DFT results

[LAK on r2SCAN geometries] amorphous Ga-Zn-O with Ga:Zn = 1:2, O atom (bonded to 1 Ga and 3 Zn; 2.70 Å from the defect) at an O vacancy holding one H (charge +1; as H on metal; the missing O was bonded to 2 Ga and 1 Zn; nearest metals Ga at 2.1 Å, Zn at 2.3 Å, Ga at 2.4 Å, Ga at 3.0 Å and Zn at 3.2 Å) (remark: such values missed their lab check; a learned potential made the glass; includes a lasting rearrangement of the glass; the sign means little, as η is near 1): C_Q(¹⁷O) = -1.43 MHz
[HSE06 on r2SCAN geometries] amorphous In-Zn-O with In:Zn = 1:5, O atom (bonded to 4 Zn; 3.13 Å from the defect) at an O vacancy (charge 0; the missing O was bonded to 1 In and 3 Zn; nearest metals In at 2.1 Å, Zn at 2.2 Å, Zn at 2.5 Å, Zn at 2.7 Å and Zn at 3.1 Å) (remark: such values missed their lab check; a learned potential made the glass; it may ionize in a larger cell; the sign means little, as η is near 1): C_Q(¹⁷O) = -2.34 MHz
[LAK on r2SCAN geometries] amorphous In-Ga oxide (In:Ga = 1:2), O atom (bonded to 3 Ga; 3.03 Å from the defect) at an O vacancy with one H 2.3 Å away (charge -1; as H on metal; the missing O was bonded to 1 In and 3 Ga; the metals nearest to the vacant site are Ga at 1.6 Å, Ga at 1.7 Å, Ga at 2.3 Å, In at 2.7 Å and Ga at 3.3 Å) (remark: such values missed their lab check; a learned potential made the glass; metals trap two of the electrons, and in HSE06 such forms are almost never as stable as charge +1): C_Q(¹⁷O) = 4.87 MHz
[HSE06 on r2SCAN geometries] amorphous In-Zn-O with In:Zn = 1:3, O atom (bonded to 1 In and 3 Zn; 3.51 Å from the defect) at an O vacancy with one H 2.4 Å away (charge -1; as H on metal; the missing O was bonded to 1 In and 3 Zn; the metals nearest to the vacant site are In at 1.7 Å, Zn at 1.8 Å, Zn at 2.0 Å, Zn at 2.3 Å and In at 3.3 Å) (remark: such values missed their lab check; a learned potential made the glass; it may ionize in a larger cell; metals trap two of the electrons, and in HSE06 such forms are almost never as stable as charge +1): C_Q(¹⁷O) = 2.35 MHz